Computed values

crystal; case; theory; remark; result
O atom in an interstitial site of the asymmetric 22° (10 -9 -1 7)/(5 -11 6 7) GB in hcp Ru; position 3 in the MLIP stability order of 136 sites (most stable = 1), coverage of 0.84 solute atoms per nm²; PBEsol + Landauer transport; "the same calculation in r2SCAN missed its lab check on pure metals' clean boundaries; the solute changed the boundary's structure"; "increase in resistance-area product over the clean boundary -0.022 fΩ m²; areal resistance 0.646 fΩ m²; average reflection probability R for electrons incident from the (10 -9 -1 7) grain 49.9 %; average reflection probability R for electrons incident from the (5 -11 6 7) grain 51.1 %; conductance per area from the Landauer formula 0.7823 ×10¹⁵ S/m²"
P at the Σ11 (113)[1-10] STGB in fcc Cu; substituted for Cu, areal solute concentration 1.18 atoms/nm²; LAK + Landauer transport; "the same calculation in r2SCAN missed its lab check on pure metals' clean boundaries; may not be converged"; "increase in resistance-area product over the clean boundary 0.125 fΩ m²; areal resistance 0.192 fΩ m²; electron reflection coefficient R (mean) 17.8 %; conductance per area from the Landauer formula 0.9303 ×10¹⁵ S/m²"